Computed values

Formula & Method & Result \\
\hline
InF + H3Si–OH insertion reaction & OrbMol (a learned potential, on PBE0 structures) & prereactive complex binding energy 46.52 kJ/mol; barrier to insertion 178.54 kJ/mol; ΔE_rxn 97.98 kJ/mol \\
CHCl + H3Ge–PH2 insertion reaction & OrbMol (a learned potential, on PBE0 structures) & prereactive complex binding energy 159.25 kJ/mol; barrier to insertion -104.07 kJ/mol; ΔE_rxn -325.98 kJ/mol \\
insertion of AlF into the H3Si–Cl bond & OrbMol (a learned potential, on PBE0 structures) & prereactive complex binding energy 13.61 kJ/mol; ΔE_rxn -113.01 kJ/mol \\
AlH + H3Si–NH2 insertion reaction & CCSD(T) at the basis limit & prereactive complex binding energy 36.23 kJ/mol; barrier to insertion 28.93 kJ/mol; ΔE_rxn -169.51 kJ/mol \\
BF + H3Si–OH insertion reaction & MP2 (PySCF) & prereactive complex binding energy 3.85 kJ/mol; barrier to insertion 30.65 kJ/mol; ΔE_rxn -240.30 kJ/mol \\
the insertion of SiF2 into Cl3Si-I & OrbMol (a learned potential, on PBE0 structures) & prereactive complex binding energy 10.26 kJ/mol; barrier to insertion 57.16 kJ/mol; ΔE_rxn -115.72 kJ/mol \\
InCl + H3Si–OH insertion reaction & CCSD(T) (Psi4, jul-cc-pV(D+d)Z) & prereactive complex binding energy 38.51 kJ/mol; barrier to insertion 166.60 kJ/mol; ΔE_rxn 85.66 kJ/mol \\
Al(SiH3) + ClH2Si–OCH3 insertion reaction & CCSD(T) (PySCF, jul-cc-pV(D+d)Z) & prereactive complex binding energy 30.89 kJ/mol; barrier to insertion -10.57 kJ/mol; ΔE_rxn -144.55 kJ/mol \\
the insertion of AlF into H3Sn-PH2 & CCSD(T) (PySCF, jul-cc-pV(D+d)Z) & prereactive complex binding energy 9.89 kJ/mol; barrier to insertion 90.90 kJ/mol; ΔE_rxn -81.30 kJ/mol \\
GaH + H3Ge–OH insertion reaction & OrbMol (a learned potential, on PBE0 structures) & prereactive complex binding energy 27.76 kJ/mol; barrier to insertion 28.64 kJ/mol; ΔE_rxn -127.33 kJ/mol \\
the insertion of Si(OH)(NH2) into H3Si-PH2 & CCSD(T) at the basis limit & prereactive complex binding energy 7.36 kJ/mol; barrier to insertion 85.57 kJ/mol; ΔE_rxn -118.50 kJ/mol \\
AlCl + F3Si–NH2 insertion reaction & MP2 (PySCF, basis: jun-cc-pV(Q+d)Z) & prereactive complex binding energy 14.08 kJ/mol; barrier to insertion 80.53 kJ/mol; ΔE_rxn -77.58 kJ/mol \\
the insertion of SiFCl into H3Ge-OSiH3 & CCSD(T) at the basis limit & prereactive complex binding energy 52.96 kJ/mol; barrier to insertion -20.95 kJ/mol; ΔE_rxn -254.58 kJ/mol \\
SiH(NH2) + H3Si–PH2 insertion reaction & CCSD(T) at the basis limit & prereactive complex binding energy 14.91 kJ/mol; barrier to insertion 44.65 kJ/mol; ΔE_rxn -151.45 kJ/mol \\
C(OH)(OCH3) + H3Si–PH2 insertion reaction & MP2 (PySCF) & prereactive complex binding energy 11.51 kJ/mol; barrier to insertion 47.07 kJ/mol; ΔE_rxn -126.12 kJ/mol \\
AlF + H3Ge–NHSiH3 insertion reaction & CCSD(T) at the basis limit & prereactive complex binding energy 24.21 kJ/mol; barrier to insertion 44.95 kJ/mol; ΔE_rxn -179.96 kJ/mol \\
SiH(NH2) + H3Si–SH insertion reaction & MP2 (Psi4) & prereactive complex binding energy 16.36 kJ/mol; barrier to insertion 23.43 kJ/mol; ΔE_rxn -167.28 kJ/mol \\
insertion of AlCl into the H3Sn–Br bond & MP2 (Psi4) & prereactive complex binding energy 20.39 kJ/mol; barrier to insertion 26.56 kJ/mol; ΔE_rxn -168.26 kJ/mol \\
the insertion of SiCl(SiH3) into H3Si-OH & OrbMol (a learned potential, on PBE0 structures) & prereactive complex binding energy 61.58 kJ/mol; barrier to insertion -23.98 kJ/mol; ΔE_rxn -192.27 kJ/mol \\